- Tb3Si2S8I (space group C2/c): DFT-r2SCAN centroid of the Tb-projected phonon DOS 91 cm⁻¹, centroid of the Si-projected phonon DOS 406 cm⁻¹, centroid of the S-projected phonon DOS 253 cm⁻¹, centroid of the I-projected phonon DOS 77 cm⁻¹
- BiMgMnO6 (space group P-1): DFT-r2SCAN centroid of the Bi-projected phonon DOS 134 cm⁻¹, centroid of the Mg-projected phonon DOS 268 cm⁻¹, centroid of the Mn-projected phonon DOS 318 cm⁻¹, centroid of the O-projected phonon DOS 423 cm⁻¹